## α-Al2O3(0001) slab with a fluorinated surface holding 10.2 F per nm², ligand transfer F* + Zn(CH3)2 → CH3* + ZnF(CH3), which hands CH3 to a top Al atom (originally bonded to 2 O and 2 F), 1.37 nm² surface cell
HSE06-D3(BJ)//r²SCAN+rVV10 results
remark: r2SCAN+rVV10 missed its lab check on barriers; a more strongly bound state lies off this path; the starting site has a lower form
maximum energy climb along the path through desorption, from any state to a later one: 1.16 eV

## Cl-Si(100) surface (2×1, 1 Cl on each dimer atom), etch step (*O)2(*SiCl)SiCl → the surface without it + SiCl2(g) (SiCl2 leaving, with its neighbour's Cl; O inserted in two of its back bonds), 1.18 nm² surface cell
rev-vdW-DF2//r²SCAN+rVV10 results
remark: r2SCAN+rVV10 missed its lab check on barriers; a spin crossing wasn't calculated; for the first to leave a perfect terrace; other bonds change too; the products lie above the transition state; the saddle covers only part of the step
overall activation barrier including desorption (largest uphill energy difference from any state to a later one): 3.03 eV

## diffusion of subsurface N toward the Sc-terminated ScSi(010) surface, axes c < a < b, weakest-bound atom of a 5.2 N atoms/nm² adlayer (3 per cell), others kept on the surface, from its most stable site 2.15–4.3 Å deep to its most stable site within 2.15 Å below the surface
RPBE on rescaled rev-vdW-DF2 geometries results
remark: not checked against measurements
ZPE-uncorrected overall barrier: 1.17 eV

## hydroxylated monoclinic HfO2(-111), with 2.3 terminal OH, 2.3 bridging OH and 2.3 H2O per nm², reaction O-H* + Hf(NMe2)4 → O-Hf(NMe2)3* + HNMe2 (first ligand exchange), 1.31 nm² cell
r²SCAN+rVV10 results
remark: this method missed its lab check on barriers; a barrierless path may exist; the path ends above the lowest product, and the step's own rise may be far lower
largest energy rise from any state to any later state along the reaction coordinate, including product desorption: 0.58 eV

## α-cristobalite SiO2(101) with 4.9 single silanols per nm², reaction Ge-O-H* + Zr(NMe2)4 → Ge-O-Zr(NMe2)3* + HNMe2 (next cycle's ligand exchange; following O-H* + GeCl4 → O-GeCl3* + HCl and then O-GeCl3* + H2O → O-GeCl2(OH)* + HCl and then O-GeCl2(OH)* + H2O → O-GeCl(OH)2* + HCl and then O-GeCl(OH)2* + H2O → O-Ge(OH)3* + HCl; the grafted Ge is bonded to one O of the surface), 1.63 nm² cell
RPBE//r²SCAN+rVV10 results
remark: r2SCAN+rVV10 missed its lab check on barriers; no saddle was found; the barrier from the intact adsorbed state is unknown
largest energy rise from any state to any later state along the reaction coordinate, including product desorption: 0.00 eV

## bare (110) facet of InP, etch step *PH2 + *PH → *P + PH3(g) (PH3 forming from PH2 and a neighbouring PH; once the site has reacted with 3 HF), 1.47 nm² surface cell
rev-vdW-DF2//r²SCAN+rVV10 results
remark: not checked against measurements; a better way to the gas may need less; a higher saddle may lie on the way; the initial surface may have a lower form; the reference surface relaxed to a lower form; the saddle covers only a later part of the step
maximum energy climb along the path through desorption, from any state to a later one: 1.57 eV

## inward hopping of B at the Mo (111) facet, B areal density 1.9 nm⁻², from the energetically preferred site in the top 2.15 Å to that 2.15–4.3 Å below the surface
r²SCAN+rVV10 on rescaled rev-vdW-DF2 geometries results
remark: not checked against measurements; a host atom moved far off its site
ZPE-uncorrected overall barrier: 2.24 eV

## ZnF2(110) with one added ZnF2 unit, ligand transfer F* + HCl → Cl* + HF, which hands Cl to the added Zn atom (originally bonded to 5 F), 1.65 nm² cell
r²SCAN+rVV10 results
remark: this method missed its lab check on barriers; a more strongly bound state lies off this path; the product has a lower form
maximum energy climb along the path through desorption, from any state to a later one: 0.95 eV

## Ni(111) with 4.8 Br/nm² on the terrace, etch step *NiBr + *Br → NiBr2(g) (the Ni is an adatom, and takes Br from the terrace), 0.83 nm² surface cell
rev-vdW-DF2//r²SCAN+rVV10 results
remark: not checked against measurements; another form of the site takes a further ligand with no barrier; the open-shell product is less sure
maximum energy climb along the path through desorption, from any state to a later one: 3.11 eV

## (01-12) surface of α-AlF3 at its hexacoordinate site, ligand transfer F* + Zn(CH3)2 → CH3* + ZnF(CH3), which hands CH3 to a top Al atom (originally bonded to 6 F), 1.92 nm² surface cell
r²SCAN+rVV10 results
remark: this method missed its lab check on barriers; a higher saddle may lie on the way; a lower path may exist; a more strongly bound state lies off this path; the barrier may be largely the molecule's release from another site; the saddle may be that of another motion
maximum energy climb along the path through desorption, from any state to a later one: 2.17 eV

## Ta(110) with 0.8 Cl/nm² on the terrace, etch step *Ta + *Cl → TaCl(g) (the Ta is an adatom, and takes Cl from the terrace), 1.23 nm² surface cell
r²SCAN+rVV10 results
remark: not checked against measurements; a higher saddle may lie on the way; the open-shell product is less sure
maximum energy climb along the path through desorption, from any state to a later one: 7.18 eV

## inward diffusion of B at the W(110) surface, 1.8 B atoms/nm², from its most stable site on the surface to that up to 2.15 Å deep
rev-vdW-DF2 results
remark: not checked against measurements; a lower route may have been missed
ZPE-uncorrected overall barrier: 2.59 eV
change in the energy barrier on including zero-point energy: -0.01 eV
pre-exp. factor (300 °C): 6.1e+12 s⁻¹

## oxygen in-diffusion at the Mo/Si-terminated tetragonal MoSi2(110) surface, 1.9 O atoms per nm², from the lowest-energy adsorption site to the lowest-energy subsurface site at depth ≤ 2.15 Å
r²SCAN+rVV10 on rescaled rev-vdW-DF2 geometries results
remark: not checked against measurements
ZPE-uncorrected overall barrier: 2.46 eV

## β-phase ZrF4(100) with a single added ZrF4 unit, ligand transfer F* + AlCl(CH3)2 → Cl* + AlF(CH3)2, which hands Cl to the added Zr atom (originally bonded to 6 F; already with 1 Cl in place of as many F), 1.54 nm² surface cell
RPBE//r²SCAN+rVV10 results
remark: r2SCAN+rVV10 missed its lab check on barriers; a lower path may exist; a more strongly bound state lies off this path
maximum energy climb along the path through desorption, from any state to a later one: 0.97 eV

## bare cubic TaN(100), distorted, etch step *NH2 + *NH → *N + NH3(g) (NH3 forming from NH2 and a neighbouring NH; once the site has reacted with 3 HCl), 1.54 nm² cell
r²SCAN+rVV10 results
remark: not checked against measurements; a better way to the gas may need less; a higher saddle may lie on the way; other bonds change too; the ideal slab's distortion is peculiar to this cell; the initial surface may have a lower form; the reference surface relaxed to a lower form; the saddle covers only a later part of the step
maximum energy climb along the path through desorption, from any state to a later one: 2.05 eV

## hydroxylated anatase TiO2(001) surface with a terminal OH density of 4.7 nm⁻², reaction O-H* + O-Ti(OiPr)3* → (O)2Ti(OiPr)2* + iPrOH (later ligand exchange; following O-H* + Ti(OiPr)4 → O-Ti(OiPr)3* + iPrOH; the grafted Ti is bonded to one O and one OH of the surface), 1.28 nm² surface cell
rev-vdW-DF2//r²SCAN+rVV10 results
remark: r2SCAN+rVV10 missed its lab check on barriers; the path ends above the lowest product, and the step's own rise may be far lower
overall barrier height, largest energy difference between any state and a later, higher one, counting desorption: 1.32 eV